{"compound": "F-43m phase of InAs with Si-for-In substitution at 6.25% of the In positions (doping level 1.1×10²¹ cm⁻³)", "system": "neutral dopants in a periodic supercell, lattice constants fixed at the undoped r2SCAN+rVV10 values, without SOC", "method": "TASK on r²SCAN geometries", "remark": "not checked against measurements", "penetration of the Fermi level into the rigid conduction band of the undoped host filled with as many electrons [eV]": 1.391, "DOS(EF) of the pristine host under equivalent rigid-band electron doping [per eV per cm³]": 5.5e+21}
{"compound": "CH4 on the (0001) face of β-Si3N4 with surface densities of 6.0 nm⁻² F and 6.0 nm⁻² NH", "system": "adsorbed without dissociation, 0.67/nm²", "method": "r²SCAN+rVV10", "smallest interatomic distance between non-bonded adsorbate H and surface H atoms [Å]": 2.19, "largest change in C-H bond length on adsorption [Å]": 0.002}
{"compound": "amorphous In-Ga-Zn-O (In:Ga:Zn = 10:1:1)", "system": "O atom (bonded to 2 In and 1 Zn at 1.93 to 2.08 Å), pristine structure from quench run 1", "method": "r²SCAN with semicore states", "remark": "such values missed their lab check; a learned potential made the glass", "¹⁷O quadrupole coupling C_Q (eQV_zz/h) [MHz]": 4.86}
{"compound": "elementary step HCOOH* + * → HCOO* + H* on Ir(211)", "method": "RPBE//rev-vdW-DF2", "remark": "not checked against measurements", "reaction energy at infinite separation of the adsorbed species [eV]": -1.13}
{"compound": "CaZn2", "space_group": "Imma", "system": "r2SCAN-optimized geometry with lattice parameters a < b < c", "method": "LAK + Boltzmann transport with a constant mean free path", "remark": "not checked against measurements", "[ρ(B) − ρ(0)]/ρ(0) (orbital, B ⊥ J, mean of three axes, Bλ = 100 T nm) [%]": 2.7, "[ρ(B) − ρ(0)]/ρ(0) (orbital, B ⊥ J, mean of three axes, Bλ = 1000 T nm) [%]": 55, "three-axis-averaged longitudinal orbital magnetoresistance at Bλ = 100 T·nm [%]": 1.7, "three-axis-averaged longitudinal orbital magnetoresistance at Bλ = 1000 T·nm [%]": 24}
{"compound": "amorphous form of Ga2O3", "system": "O atom (bonded to 3 Ga; 3.07 Å from the defect) at interstitial H (charge -1; as H on metal; nearest metals Ga at 1.5 Å, Ga at 2.9 Å, Ga at 2.9 Å, Ga at 3.0 Å and Ga at 3.3 Å)", "method": "LAK on r²SCAN geometries", "remark": "such values missed their lab check; a learned potential made the glass; usually not the lowest form at this charge", "¹⁷O quadrupole coupling C_Q (eQV_zz/h) [MHz]": 3.88}
{"compound": "Ga,F-codoped t-Hf0.5Zr0.5O2 (P42/nmc) with 3.12% Ga on the cation sublattice and 1.56% F on the anion sublattice", "system": "zero stress, one Zr16Hf15GaO63F special quasirandom structure (SQS)", "method": "LDA", "remark": "not checked against measurements", "calculated VBM–CBM gap (counting any defect levels) [eV]": 4.22}
{"compound": "amorphous In-Ga-Zn oxide (In:Ga:Zn = 1:3:2)", "system": "Zn atom (bonded to 4 O; to 5 O without the defect; 2.62 Å from the defect) at an O vacancy holding one H (charge -1; as H on metal; the missing O was bonded to 2 In, 1 Ga and 1 Zn; nearest metals Ga at 1.8 Å, In at 1.9 Å, Zn at 2.6 Å, In at 3.0 Å and Ga at 3.6 Å)", "method": "HSE06 on r²SCAN geometries", "remark": "such values missed their lab check; a learned potential made the glass; it may ionize in a larger cell; metals trap two of the electrons, and in HSE06 such forms are almost never as stable as charge +1", "C_Q(⁶⁷Zn) [MHz]": 29.1}